Computed values

Substitutional In on the Si site at the (5,3) triple Shockley stacking fault on the (0001) plane in hexagonal carborundum [P6_3mc] (4H polytype, Zhdanov notation read towards the Si face, charge state -1) was studied in r²SCAN (VASP) (remark: not checked against measurements; uncertain by about 0.01 eV from the potential step across the fault), where its segregation energy (on the site nearest the fault plane, negative if bound, from the bulk's hexagonal site, from the side of the polar fault on which the guest's energy is lower) equals 0.144 eV and its segregation energy (on the lowest site near the fault, negative if bound, from the bulk's hexagonal site, from the side of the polar fault on which the guest's energy is lower) equals 0.059 eV.
Within r²SCAN+rVV10 on rescaled rev-vdW-DF2 geometries, Pt in place of one Al atom in the top plane of the Al/Co-terminated CoAl(110) surface (remark: the same calculation in rev-vdW-DF2 missed its lab check on pure metals; the slab may have a lower magnetic state; reference state: run without spin, though it may be magnetic) is found to have an E_segr from a like site at 4.1 Å depth to this site (negative if exothermic) of -0.97 eV.